Calculated properties

According to an optimally tuned hybrid (PBE-based), SnGaLiSe4 (space group I-4) has a tuned amount of Fock exchange in the short range of 31.8 % and a spread of the WF selected for tuning of 2.32 Å².

At the r²SCAN+rVV10 level, Zn2MgSe3 (space group Cc) shows an average volume per atom of 23.6 A^3/atom.

At the r2SCAN level, a (010) slab of InCa2 (space group Pnma) shows a γ_surf of 0.71 J m⁻².

At the r2SCAN level, hexagonal WC (space group P-6m2) shows an elongation of the Wulff polyhedron of 1.2, a flatness of the equilibrium crystal habit of 1, a largest {hkl} Wulff area fraction of 32 %, a weighted surface energy γ̄ (Wulff shape) of 4.027 J m⁻², an energy of formation for a particle 5 nanometres in size of 0.151 eV atom⁻¹ and a particle sphericity from the Wulff construction of 0.96. When WC (P-6m2) is measured, the mean surface energy is 2.8 J/m².